First-principles data

Formula & Space group & System & Theory & Remark & Result \\
\hline
Zn2VO4 & #227 & - & PBEsol & - & volume per atom 10.5 A^3/atom \\
NpAsTe & P4/nmm & - & MACE-MPA-0 (machine-learned potential) & - & volume per atom 25.2 A^3/atom \\
β-GaS & P63/mmc & Mo substituting for S, 1 in 16 & PBE0 & - & total spin magnetic moment of the cell 4 μB; maximum spin magnetic moment on a single atom 3.225 μB \\
InGa3P3As & Pm & neutral P-on-In antisite, 32-atom cell, from the pure elements & vdW-DF-cx & doubtful: it includes the strain energy of another functional's geometry & E_f 1.92 eV \\
BaMoO4 & C2/c & As substituting for Mo, 1 in 4 & PBEsol & - & substitution energy 5.16 eV \\
V2WTa2C5 & #160 & - & PBEsol & - & electronic density of states near the Fermi level (within about 0.4 eV) 0.460 states/eV per atom \\
LuAu4 & #87 & - & PBEsol & - & calculated band-gap energy 0.00 eV \\
Ta2NbW3Mo6 & Immm & - & PET-OMat-S (machine-learned potential) & - & volume per atom 16.4 A^3/atom \\
Ti2Si5C7 & R3m & P substituting for Si (site 2 of 5), 5% P & r2SCAN & - & unit-cell parameter a 3.134 Å; c lattice constant 54.74 Å; average distance from the impurity site to the 4 nearest atoms 1.841 Å; volume change per atom -0.237 % \\
Zr2Nb & P4/nmm & neutral Nb vacancy, 24-atom cell, Nb-rich & PBEsol & - & E_f 2.10 eV \\
(100)-oriented Sr3As2 surface & #71 & slab thickness = 11.4 Å & HISS & - & calculated band-gap energy 0.00 eV \\
V6WMo & #123 & neutral vanadium vacancy defect (site 2 of 3), 32 atoms/cell & r2SCAN+SOC & - & electronic density of states near the Fermi level (within about 0.4 eV) 1.311 states/eV per atom \\
enargite-type Cu3SbS4 & - & Sc substitutional on Cu (site 2 of 2), 1 out of 12 & r2SCAN & - & substitution energy -3.14 eV \\
VPt3S2Se6 & - & Bi substituting for S (next to 3 Pt) in a sheet, 1 in 6 & HISS & doubtful: the moment doesn't fit the electron count, so bands are partly filled on this k-mesh & calculated max. energy gap near EF 0.779 eV; calculated gap between the highest occupied and lowest unoccupied levels 0.000 eV; total spin magnetic moment of the cell 2.982 μB; maximum spin magnetic moment on a single atom 1.308 μB \\
MgZn7S8 & #156 & - & r2SCAN & - & unit-cell parameter a 7.662 Å; c lattice constant 6.272 Å \\
(001)-oriented TaGe surface & #198 & slab thickness = 12.7 Å & HSE12 & doubtful: it includes the strain energy of another functional's geometry & surface energy per unit area 2.17 J m⁻² \\
AcRhH6 & #166 & Ti substitutional on Rh, 1 out of 4 & PBEsol & - & substitution energy 2.14 eV \\
HfTiN2 & R-3m & (11-20) surface, 6.2 Å film & optB88-vdW & - & WF 3.51 eV \\
(001)-oriented WP4 surface & #15 & slab thickness = 5.4 Å & r2SCAN+SOC & - & electronic density of states near the Fermi level (within about 0.2 eV) 0.557 states/eV per atom \\
HfZrAsP & #164 & Y substitutional on Hf, 1 out of 8 & r2SCAN+SOC & - & electronic density of states near the Fermi level (within about 0.4 eV) 0.281 states/eV per atom \\
Be2Zn3SSe4 & I-4m2 & Te substituting for S, 1 in 5 & r2SCAN & - & substitution energy 1.27 eV \\
InGaGe2Te6 & #149 & - & HISS & - & calculated band-gap energy 0.91 eV \\
(110)-oriented MgVO3 surface & #63 & slab thickness = 14.0 Å & N12-SX & - & calculated band-gap energy 3.31 eV \\
(010)-oriented Cu2HgGeSTe3 surface & #8 & slab thickness = 8.5 Å & SCAN+rVV10 & - & electron affinity 4.26 eV \\